Computed values

Within r2SCAN ΔSCF on r2SCAN+rVV10 geometries, a surface W atom (bonded to 10 W, and to 2 C of the adsorbate; 0.1 Å above the adsorbate-free surface's top heavy atom; one of 2 alike) beside intact adsorbed benzotriazole on bare W(110) slab (coverage 0.88 per nm²) (remark: its lab check passed, but had no case like this) is found to have a core-level W 4f7/2 binding energy (from the Fermi level, calibrated to one measured line) of 31.29 eV, a core-level W 4f7/2 binding-energy shift (relative to the substrate's own line) of -0.10 eV, an initial-state part of the W 4f7/2 shift (relative to the substrate's own line) of 0.04 eV and a final-state (screening) part of the W 4f7/2 shift (relative to the substrate's own line) of -0.14 eV.